Relaxed structures from a DFT study of Ga at the (11-21)[1-100] symmetric tilt grain boundary in hcp Ru

They can include metastable forms and reference structures, such as a clean host or a free molecule. Learned potentials proposed many of the starting structures, and made any amorphous part.

A slab (GaRu159, net moment 1.3 μB), relaxed in r2SCAN with the first 28 atoms held:
160
Lattice="9.3673 0 0 -4.6836 8.9433 0 0 0 37.85" pbc="T T F"
Ru 1.324 0.808 16.659
Ru 6.008 0.808 16.659
Ru -1.018 5.279 16.659
Ru 3.666 5.279 16.659
Ru -0.171 2.824 17.26
Ru 4.512 2.824 17.26
Ru -2.513 7.295 17.26
Ru 2.17 7.295 17.26
Ru 3.639 0.375 17.881
Ru 8.323 0.375 17.881
Ru 1.298 4.847 17.881
Ru 5.981 4.847 17.881
Ru 2.342 2.521 18.608
Ru 7.025 2.521 18.608
Ru 0 6.993 18.608
Ru 4.683 6.993 18.608
Ru 1.017 0.392 19.326
Ru 5.701 0.392 19.326
Ru -1.324 4.863 19.326
Ru 3.359 4.863 19.326
Ru 0.151 2.844 19.934
Ru 4.834 2.844 19.934
Ru -2.191 7.316 19.934
Ru 2.492 7.316 19.934
Ru 3.34 0.829 20.549
Ru 8.024 0.829 20.549
Ru 0.998 5.301 20.549
Ru 5.682 5.301 20.549
Ga 1.332 4.03 6.479
Ru 6.052 4.053 6.479
Ru -0.975 8.511 6.497
Ru 3.73 8.536 6.488
Ru 2.136 1.624 7.04
Ru 6.826 1.598 7.04
Ru -0.18 6.098 7.05
Ru 4.499 6.123 7.064
Ru -0.997 3.655 7.644
Ru 3.751 3.684 7.62
Ru -3.289 8.143 7.624
Ru 1.372 8.131 7.608
Ru 4.497 1.208 8.22
Ru -2.518 5.693 8.22
Ru 2.175 5.722 8.249
Ru -0.184 1.208 8.252
Ru 6.024 3.259 8.888
Ru -0.992 7.724 8.921
Ru 3.694 7.743 8.93
Ru 1.34 3.236 8.967
Ru 2.14 0.815 9.537
Ru 6.817 0.821 9.541
Ru -0.196 5.284 9.547
Ru 4.49 5.298 9.544
Ru -0.98 2.842 10.194
Ru 3.704 2.852 10.185
Ru -3.317 7.309 10.2
Ru 1.364 7.317 10.205
Ru -0.198 0.407 10.848
Ru 4.485 0.397 10.836
Ru -2.541 4.877 10.839
Ru 2.145 4.886 10.837
Ru 1.368 2.439 11.487
Ru 6.046 2.435 11.502
Ru -0.978 6.899 11.496
Ru 3.705 6.91 11.502
Ru 2.15 0 12.136
Ru 6.831 -0.001 12.132
Ru -0.194 4.467 12.129
Ru 4.488 4.465 12.127
Ru -0.983 2.031 12.771
Ru 3.705 2.031 12.765
Ru -3.323 6.501 12.767
Ru 1.362 6.502 12.768
Ru 2.147 4.062 13.415
Ru 6.83 4.063 13.413
Ru -0.196 8.533 13.41
Ru 4.49 8.535 13.413
Ru 1.363 1.623 14.062
Ru 6.047 1.62 14.063
Ru -0.978 6.091 14.065
Ru 3.706 6.091 14.065
Ru -0.199 3.65 14.713
Ru 4.485 3.651 14.714
Ru -2.542 8.124 14.713
Ru 2.143 8.123 14.717
Ru 3.702 1.199 15.352
Ru 8.385 1.2 15.353
Ru 1.358 5.67 15.354
Ru 6.043 5.668 15.355
Ru 2.177 3.227 15.992
Ru 6.861 3.226 15.996
Ru -0.165 7.698 15.995
Ru 4.519 7.699 15.997
Ru 2.49 3.248 21.212
Ru 7.174 3.248 21.212
Ru 0.148 7.72 21.212
Ru 4.832 7.72 21.213
Ru 5.645 1.222 21.85
Ru -1.38 5.693 21.85
Ru 3.304 5.693 21.85
Ru 0.961 1.222 21.85
Ru 0.177 3.672 22.487
Ru 4.861 3.672 22.487
Ru -2.165 8.143 22.487
Ru 2.519 8.143 22.487
Ru 3.298 1.64 23.141
Ru 7.982 1.64 23.141
Ru 0.957 6.112 23.141
Ru 5.64 6.112 23.141
Ru 2.517 4.081 23.789
Ru 7.201 4.081 23.788
Ru 0.175 8.552 23.789
Ru 4.859 8.552 23.789
Ru 0.957 2.053 24.435
Ru 5.641 2.053 24.435
Ru -1.385 6.524 24.435
Ru 3.299 6.524 24.435
Ru 2.515 0.02 25.076
Ru 7.198 0.02 25.076
Ru 0.173 4.492 25.076
Ru 4.856 4.492 25.076
Ru 3.3 2.456 25.716
Ru 7.983 2.456 25.716
Ru 0.958 6.927 25.716
Ru 5.642 6.927 25.716
Ru 0.176 0.423 26.352
Ru 4.86 0.423 26.352
Ru -2.165 4.895 26.352
Ru 2.518 4.895 26.352
Ru 0.956 2.869 27.009
Ru 5.639 2.869 27.009
Ru -1.386 7.34 27.009
Ru 3.298 7.34 27.009
Ru 2.519 0.831 27.65
Ru 7.203 0.831 27.65
Ru 0.178 5.302 27.65
Ru 4.861 5.302 27.65
Ru -1.39 3.28 28.303
Ru 3.294 3.28 28.303
Ru -3.732 7.751 28.303
Ru 0.952 7.751 28.303
Ru 0.162 1.25 28.927
Ru 4.846 1.25 28.927
Ru -2.179 5.722 28.927
Ru 2.504 5.722 28.927
Ru 0.976 3.681 29.626
Ru 5.66 3.681 29.625
Ru -1.366 8.153 29.625
Ru 3.318 8.153 29.625
Ru 2.541 1.669 30.234
Ru 7.225 1.669 30.234
Ru 0.2 6.141 30.234
Ru 4.883 6.141 30.234
Ru -1.375 4.093 30.792
Ru 3.309 4.093 30.792
Ru -3.717 8.565 30.792
Ru 0.967 8.565 30.792
Ru 0.183 2.039 31.358
Ru 4.867 2.039 31.358
Ru -2.159 6.51 31.358
Ru 2.525 6.51 31.358
